Computed values

triclinic Bi3Mn4O6(O2)4 (P1) was studied in r²SCAN+U, where its cell volume per atom equals 13 Å3/atom.

Within r²SCAN, orthorhombic Zn3Ge3N4 (I212121) is found to have a calculated band-gap energy of 0.4 eV.

tetragonal PdGaS3 (P42/m) was studied in r²SCAN+rVV10, where its net spin moment equals 0.0 μB per atom.

Within r²SCAN+U, CuFeTaO4F2 (Pna21) is found to have a largest altermagnetic band splitting of 0.11 eV, an average altermagnetic (AM) splitting of opposite-spin bands of 0.016 eV and an altermagnetic (AM) stabilisation energy ΔE = min(E_non-AM) − min(E_AM) of 4.5 meV per magnetic atom.

monoclinic TbZrVO6 (C2/c) was studied in r²SCAN, where its ρ equals 6.24 g/cm^3 and its ΔE vs. competing phases equals 73 meV/atom.

Within r²SCAN, the orthorhombic V2P(171) surface (Amm2) is found to have a γ_surf of 1.9 J/m^2.

monoclinic BaCu2S2 (P21/c) was studied in r²SCAN, where its heat of formation equals -1.1 eV per atom.

Within r²SCAN, tetragonal Mn3Co (P42/mnm) is found to have a spin polarisation of the current along its most favourable direction of 13 %, a largest altermagnetic band splitting of 0.51 eV, an average altermagnetic (AM) splitting of opposite-spin bands of 0.066 eV and an altermagnetic (AM) stabilisation energy ΔE = min(E_non-AM) − min(E_AM) of 55.9 meV per magnetic atom.

V3Se4 (C2/m) was studied in r²SCAN+rVV10, where its net spin moment equals 0.0 μB per atom.

Within r²SCAN+rVV10, orthorhombic Pt2GaSe5F (Pnma) is found to have a heat of formation of -0.8 eV per atom.

Within r²SCAN+U, monoclinic Ni2Rh2O5 (C2/m) is found to have a heat of formation of -1.0 eV per atom.

Within r²SCAN, Sr2MnO3 (Pca21) is found to have a maximum on-site magnetic moment of 3.78 μB, a μ_0M_s of 0.00 T and an energy by which FM order is favored over the best competing order of -134 meV per magnetic atom.